At the PET-OMat-S (machine-learned potential) level, Ag2Li2TiS4 in I-42m (-2% uniaxial strain along [001]) shows a strain energy of 0.841 meV per atom and a σ (uniaxial, tension positive) of -0.610 GPa.
At the PET-OMat-S (machine-learned potential) level, rhombohedral Pb7SSe5Te in R3m (+1.5% axial strain in the [0001] direction) shows a strain energy of 0.792 meV per atom and a σ (uniaxial, tension positive) of 0.563 GPa.
At the r2SCAN level, α-quartz SiO2 ([0001]–[11-20] shear strain: +3%) shows a strain energy of 2.160 meV per atom and a shear stress σ_s of 1.765 GPa.
At the Stillinger-Weber (force field) level, trigonal ZnHg5Se5Te in P3 (+1% equibiaxial strain in (0001)) shows a strain energy of 1.559 meV per atom and a mean in-plane stress (negative in compression) of 0.882 GPa.
According to PET-OMat-S+D3(BJ) (machine-learned potential), orthorhombic BiN2F5 in Immm (+1.5% equibiaxial strain in (100)) has a strain energy of 0.388 meV per atom and a mean in-plane stress (negative in compression) of 0.208 GPa.
According to PBEsol, KAgHgS2 in C2/m (-1.5% biaxial strain in the (010) plane) has a strain energy of 1.502 meV per atom and a mean in-plane stress (negative in compression) of -0.576 GPa.
According to SevenNet-l3i5 (machine-learned potential), tetragonal Fe2RuCr in P4/mmm (+1.6% axial strain in the [110] direction) has a strain energy of 2.321 meV per atom and a σ (uniaxial, tension positive) of 3.764 GPa.
At the GFN1-xTB (tight binding) level, tetragonal NiIr8 in I4/mmm (-1% equibiaxial strain in (110)) shows a strain energy of 2.237 meV per atom and a mean in-plane stress (negative in compression) of -2.528 GPa.
According to r2SCAN, triclinic Cu4P3S4 in P-1 (-0.8% equibiaxial strain in (001)) has a strain energy of 0.723 meV per atom and a mean in-plane stress (negative in compression) of -0.883 GPa.
According to r2SCAN+D3(BJ)+SOC, monoclinic NpNa5O6 in C2/m (+0.75% equibiaxial strain in (100)) has a strain energy of 0.591 meV per atom and a mean in-plane stress (negative in compression) of 0.996 GPa.
At the r2SCAN level, rhombohedral AlB3As4 in R3m (+1% axial strain in the [1-100] direction) shows a strain energy of 1.071 meV per atom and a σ (uniaxial, tension positive) of 2.199 GPa.
According to MACE-MPA-0 (machine-learned potential), hexagonal FeB in P-6m2 (+1.5% axial strain in the [1-100] direction) has a strain energy of 1.448 meV per atom and a σ (uniaxial, tension positive) of 3.569 GPa.